| Compound | Symmetry | Case | Functional | Result |
|---|---|---|---|---|
| rhombohedral InS6Y3 | No. 146 | - | strained cells' stresses (r2SCAN) | AMSET input longitudinal modulus 112 GPa |
| K2NiF4-type CoO4Sr2 | - | (001) surface plane | r2SCAN | work function Φ 3.12 eV |